Simulation summary

At the r²SCAN level, CrMoTi2 (No. 216) shows a maximum on-site magnetic moment of 1.91 Bohr magnetons, a μ_0M of 0.00 T and an abs(P(E_F)) of 0.00 %. At the HSE level, MnO6Ti2 (No. 136) shows a volume per atom of 9.9 Å^3/atom. At the PBEsol+DMFT at 600 K with a fixed double counting, paramagnetic level, Co4Na3Sn13 (No. 223) (double counting: fixed, bands: pbesol, kelvin: 600) shows a band gap of the paramagnetic state from DMFT of 0.0 eV, an effective mass enhancement from dynamical mean-field theory of 1.16, a DMFT Sommerfeld coefficient per mole of formula units of 29.6 mJ/(mol K²), a largest long-lived local moment along one axis in paramagnetic DMFT of 0.13 Bohr magnetons and a largest single-axis instantaneous local moment from dynamical mean-field theory of 1.36 Bohr magnetons. According to r²SCAN+rVV10, La2SbO5 (Immm) has a formation enthalpy of -2.82 eV/atom. At the r²SCAN level, AgNbO5Ti (No. 2) shows a ρ_calc of 5.39 g/cm^3, an energy above the convex hull of competing phases of 5 meV/atom and an energy of cohesion of 6.08 eV/atom. According to r²SCAN+U+rVV10, F16Mo4Se (No. 2) has a volume per atom of 14.3 Å^3/atom. According to r²SCAN+U, Cu5MnO4 (P4/mmm) has a volume per atom of 12.9 Å^3/atom. According to r²SCAN, SiSn5 (No. 28) has a formation enthalpy of 0.06 eV/atom. At the r²SCAN+DMFT at 600 K with a fixed double counting, paramagnetic level, CoNi3Si4 (No. 6) shows a band gap of the paramagnetic state from DMFT of 0.0 eV, an effective mass enhancement from dynamical mean-field theory of 1.10, a DMFT Sommerfeld coefficient per mole of formula units of 5.0 mJ/(mol K²), a largest single-axis instantaneous local moment from dynamical mean-field theory of 1.28 Bohr magnetons and a largest long-lived local moment along one axis in paramagnetic DMFT of 0.10 Bohr magnetons. At the r²SCAN level, PdPtZn2 (No. 123) shows a volume per atom of 14.0 Å^3/atom. At the r²SCAN level, GaSnV2 (No. 65) shows an energy above the convex hull of competing phases of 112 meV/atom, an energy of cohesion of 3.96 eV/atom and a DOS(E_F) of 0.71 per eV per atom. According to r²SCAN+rVV10, In2Ni3 (No. 194) (without spin polarization) has a volume per atom of 14.9 Å^3/atom. At the r²SCAN level, NbNi2Sn (111) (No. 225) (without spin polarization) shows an E_surf of 1.48 J m-2. According to r²SCAN+U, CrF7O2Tc2 (No. 15) has a ρ_calc of 4.56 g/cm^3 and an energy above the convex hull of competing phases of 3 meV/atom. According to r²SCAN, H6SrTa2 (No. 227) has a shear modulus μ of 65 GPa and an E of 163 GPa. At the r²SCAN-L level, anticotunnite Li2O (element: Li) shows a mean shielding of ⁷Li of 86.3 ppm and a spread of ⁷Li's shielding between its sites of 1 ppm. According to r²SCAN+U+rVV10, F4Mo (No. 14) has a K_0 of 33 GPa. According to r²SCAN, AuFeSi2 (No. 4) has a magnetic moment per atom of 0.00 μB/atom. According to HSE, Nd2ZrVO6 (P21/c) (remark: 4f levels left out) has a theoretical E_gap of 2.38 eV. According to r²SCAN+rVV10, Au(NO3)3 (Fmm2) (no spin) has a ρ_calc of 3.27 g/cm^3 and an energy of cohesion of 3.56 eV/atom. At the r²SCAN level, AlInN4Zn3 (No. 62) shows a ρ_calc of 5.97 g/cm^3 and an energy of cohesion of 3.63 eV/atom. At the HSE level, BaCaO6Re2 (No. 26) shows a formation enthalpy of -2.11 eV/atom. At the r²SCAN+U level, F7Mn2Mo (010) (No. 9) shows an E_surf of 0.54 J m-2. According to r²SCAN, CuHfO5V (No. 2) has a formation enthalpy of -2.60 eV/atom.